DFT results

r2SCAN+D3(BJ)-ATM run on CdI2-type CaI2 in P-3m1, No. 164, 2D sheet, 4 layers finished: calculated minimum direct band gap = 4.700 eV
GGA-PBEsol run on As1 F5 K1 O1 Rb1 in Imm2, No. 44 finished: bulk modulus = 19 GPa
HSE run on As2 Cd1 Ge1 Rb1 in P-1, No. 2, (010) face, 15.6 Å film finished: γ_surf = 0.3 J m-2
PET-OMat-S (machine-learned potential) run on La2 P1 Pt2 Sb1 in P3m1, No. 156 finished: bulk modulus = 93 GPa
PET-OMat-S (machine-learned potential) run on S2 Sn1 in I41/amd, No. 141, Lu_{Sn}, 1 in 8 finished: energy of substitution = -3.0 eV
GGA-PBEsol run on Pb2Sn4SSe5 in P1, I substituting for Se (site 3 of 5), 1 in 10 finished: calculated gap between the highest occupied and lowest unoccupied levels = 0.000 eV
HSE run on I1 O4 Tl1 in I41/a, No. 88 finished: calculated largest E_g near the Fermi energy = 3.142 eV, calculated gap between the highest occupied and lowest unoccupied levels = 3.142 eV
r²SCAN run on Ti3NbMn4 in Pmmm, W substituting for Ti (14-fold site), 1 in 12 finished: lattice constant a = 2.990 angstrom, b = 4.224 angstrom, c lattice constant = 8.425 angstrom, average bond length at the dopant site (14 nearest neighbors) = 2.747 angstrom, atomic volume change ΔΩ/Ω_0 = 0.061 %